First-principles data

PET-OMat-S (machine-learned potential) gives B3N2P (space group I-4m2) (remark: without LO-TO splitting) a highest Γ-point phonon frequency of 967 cm-1. TASK predicts that ordered Cs0.5Rb1.5S (space group P-4m2) (with the lattice vectors of CsRb3Se2) has a theoretical direct gap Eg,dir of 4.320 eV. HSE06 hybrid DFT gives Zr3CuAu2Ga3Sn3 (space group P-1) a formation energy from the elements of -0.44 eV atom⁻¹. SevenNet-l3i5 (machine-learned potential) gives BaCu2SiTe3Se (space group Cm) an average volume per atom of 29.0 Å^3/atom.